{"formula": "In2O3 with an amorphous structure", "case": "In atom (bonded to 4 O and 1 H; to 4 O without the defect; 2.20 Å from the defect) at an O vacancy holding one H (charge +1; as H on metal; the missing O was bonded to 3 In; nearest metals In at 2.2 Å, In at 2.2 Å, In at 2.3 Å, In at 3.8 Å and In at 3.8 Å)", "xc": "DFT-r2SCAN", "remark": "not checked against measurements; a learned potential made the glass; without the cell's charged background, about 0.2 eV higher per unit of positive charge; with the core hole its sign may differ", "initial-state In 1s core-level binding energy shift relative to the In average in the defect-free film [eV]": 0.42, "In 1s binding energy shift in the initial-state approximation, relative to the same atom without the defect [eV]": 0.30}
{"formula": "a-InGaZnO4 obtained at a quenching rate of 270 K ps⁻¹", "case": "In atom (bonded to 5 O; 3.08 Å from the defect) at interstitial H (charge +1; as a hydroxyl; nearest metals Zn at 2.5 Å, Ga at 2.6 Å, In at 2.6 Å, Zn at 2.9 Å and In at 3.1 Å)", "xc": "DFT-r2SCAN", "remark": "not checked against measurements; a learned potential made the glass; without the cell's charged background, about 0.2 eV higher per unit of positive charge; with the core hole its sign may differ", "initial-state In 1s core-level binding energy shift relative to the In average in the defect-free film [eV]": 0.18, "In 1s binding energy shift in the initial-state approximation, relative to the same atom without the defect [eV]": -0.10}